Calculated properties

Calculations on F on N's site next to P on N's site in wurtzite GaN in P63mc (charge +2, Cs symmetry, local vibrational mode: the 2nd highest of 4, in a phonon gap) with DFT-r2SCAN (remark: its lab check passed, but had no case like this; less sure, as it changed much in a smaller cell) yield a mode frequency (harmonic) of 503 cm^-1 and a harmonic LVM frequency with N-15 instead of N-14 at one site close to the defect of 497 cm^-1.
With harmonic transition-state theory on RPBE//rev-vdW-DF2, we obtain for the reaction Al(C2H5)3* → Al(C2H5)2* + C2H5* on Al/Ni-terminated NiAl(110) precovered with 2.4 acac per nm² (1.64 nm² cell, acac: acetylacetonate) (remark: may be too fast, as any rise to the separated fragments isn't counted; the reactant is unbound in this method, so this means little) a base-10 logarithm of the forward reaction rate constant in s⁻¹ at 200 °C of 11.2, a base-10 logarithm of the forward reaction rate constant in s⁻¹ at 300 °C of 11.3 and a base-10 logarithm of the forward reaction rate constant in s⁻¹ at 400 °C of 11.4.